Simulation summary

We ran r2SCAN on orthorhombic LaTeCl in Pnma, #62 and found that its calculated density is 5.82 g/cm^3 and its cohesive energy of the solid is 4.82 eV/atom.
When the (100) face of cristobalite-type boron arsenate in I-4, #82 is calculated with r²SCAN+rVV10, the semilocal ionization energy is 10.35 eV and the depth of the conduction band minimum below the vacuum level in semilocal DFT is 4.86 eV.
When orthorhombic CoSrN in Cmcm, #63 is calculated with r²SCAN+rVV10, the E_f is -0.61 eV/atom.
When the (103) face of tetragonal Hf2Sc2HO in P-4m2, #115 is calculated with PBE, the γ_surf is 1.29 J/m².
We ran r2SCAN on orthorhombic UPaAs4 in Pmma, #51 and found that its V/N is 22.0 Å³/atom.
When trigonal Ti2Mg3O5 in P-3m1, #164 is calculated with r2SCAN, the calculated density is 4.42 g/cm^3, the energy relative to competing phases is 54 meV/atom and the cohesive energy of the solid is 5.72 eV/atom.
When rock-salt rubidium fluoride in Fm-3m, #225 is calculated with r2SCAN, the computed Eg is 6.37 eV. In the lab, RbF (Fm-3m) shows a band gap of 10.3 eV (NaCl structure).
When tetragonal BiCa26S27 in I4/mmm, #139 is calculated with r2SCAN (remark: the magnetic order is undecided), the net magnetization is 0.02 μB per atom.
We ran DD-r²SCANH with spin-orbit coupling on cubic Rb2SeF6 in Fm-3m, #225 and found that its computed Eg is 8.09 eV.
We ran BEEF-vdW on cubic Pd3Ca in Pm-3m, #221 and found that its V/N is 18.1 Å³/atom.
When NiAs-type MgTe in P63/mmc is calculated with r2SCAN, the computed Eg is 1.40 eV. In the lab, MgTe (phase not stated) shows a band gap of 3.49 eV.
We ran r2SCAN on orthorhombic NaSiCN3 in Pbca, #61 and found that its V/N is 12.7 Å³/atom.
When rhombohedral scandium aluminate in R3m, #160 is calculated with r2SCAN, the net magnetization is 0.00 μB per atom.
When the −1 charge state of NV in diamond at a lattice strain of (−0.4, −0.4, 0)% is calculated with our DFT code (PBE), the zero-phonon transition energy is 1.909 eV, the radiative time constant τR is 27.6 ns and the Stark difference dipole along z is 2.97 D.
When BaPr3Ni4 in P2/c (no spin) is calculated with r2SCAN, the V/N is 24.3 Å³/atom.
We ran r²SCAN+rVV10 on monoclinic TlSbO2 in C2/c, #15 and found that its net magnetization is 0.00 μB per atom.
We ran r²SCAN ΔSCF with a full core hole on the Si(NH)–O–Si(O) dimer terminated by H (left) and OCH3 (right) at +2% strain and found that its shift of the nitrogen 1s core level is -1.49 eV and its Si 2p CLS (right atom) is 2.15 eV.
We ran VASP (PBE) on TaC/HfO2 (2.5 nm)/SiO2 (0.5 nm) with 3 C in the oxygen plane and 2 W in the contact plane and found that its VGS(th) is 0.441 V, its log₁₀ of the leakage current density through the gate stack is -6.70 A/cm², its number of channel carriers per unit area is 3.93 10¹²/cm² and its effective work function is 4.65 eV.
When 10^15 cm⁻³ S-doped CuI from growth at 350 °C and anion share 0.6 is calculated with HSE (33% exact exchange) defect energies with mass action, the log₁₀ of the free-hole density nh in cm⁻³ is 19.44, the log₁₀ of the concentration of compensating charges in cm⁻³ is 14.41, the log10 of the solid solubility limit in atoms/cm³ is 19.17 and the supersaturation of the dopant is -0.521 eV.
We ran r2SCAN on hexagonal ZnSrSi in P63/mmc, #194 and found that its V/N is 23.8 Å³/atom.
When trigonal calcium indium sulfide in P-3m1, #164 is calculated with HSE06, the computed minimum direct energy gap is 1.58 eV. In the lab, CaIn2S4 (Fd-3m) shows an optical gap of 2.03 eV (powder, direct, hydrothermal microspheres, UV-Vis DRS Tauc plot).
When CsLiWO4 in P31c is calculated with r2SCAN, the E_f is -2.42 eV/atom.
We ran r2SCAN on rhombohedral SnInF3 in R-3, #148 and found that its electron band mass is 0.95 m_e.
We ran PBE on the (001) face of orthorhombic In9Lu6Cs2 in Cmmm, #65 and found that its γ_surf is 0.19 J/m².
We ran r²SCAN+rVV10 on 1T-Sc2CCl2 in P-3m1, #164 and found that its calculated density is 3.18 g/cm^3, its energy relative to competing phases is -59 meV/atom and its cohesive energy of the solid is 5.63 eV/atom.
We ran r²SCAN+rVV10 on orthorhombic Ba2OI2 in Ibam, #72 and found that its E_f is -2.51 eV/atom.
When MoS2: monolayer MoS2 with 1 Mo, 1 O and 2 H added, structure ce7482 is calculated with our DFT code (PBEsol), the E − E_initial is -2.02 eV.
We ran r2SCAN on the (11-20) surface of PtGa in P63/mmc and found that its γ_surf is 1.27 J/m².
We ran r2SCAN on the (100) face of orthorhombic PtIrGe in Pnma, #62 and found that its γ_surf is 1.82 J/m².
When tetragonal zirconium dioxide is calculated with GW (G0W0@r²SCAN), the computed Eg is 6.06 eV. Experiment gives it a band gap of 5.8 eV (tetragonal).
When rhombohedral rubidium iodate in R3m, #160 is calculated with r²SCAN, with polar phonons by Feynman's polaron, the large-polaron mass m_pol (electrons) is 1.094 m_e and the hole large-polaron effective mass is 3.201 m_e.
We ran r²SCAN+rVV10 on monoclinic ThPbF8 in Pc, #7 and found that its V/N is 13.7 Å³/atom.